Calculated properties

compound & case & method & remark & areal density of contacts from the film's O to the electrode's Mo [per nm²] & shortest length of contacts from the film's O to the electrode's Mo [Å] & mean length of contacts from the film's O to the electrode's Mo [Å] & areal density of contacts from the film's Zr to the electrode's Mo [per nm²] & shortest length of contacts from the film's Zr to the electrode's Mo [Å] & mean length of contacts from the film's Zr to the electrode's Mo [Å] \\
\hline
a shorted capacitor of polar (Pca21) Hf0.5Zr0.5O2 (001) between Mo(110) electrodes & 8 cation planes thick, ordered alloy, bcc Mo strained to fit the film, abrupt single-domain model, polarization counted from cubic fluorite, with Zr in place of all the outermost cations at its top interface, polarized toward the top interface, at the interface that the polarization points toward & r2SCAN+rVV10 & not checked against measurements & 8.8 & 2.10 & 2.14 & 30.3 & 2.81 & 3.30 \\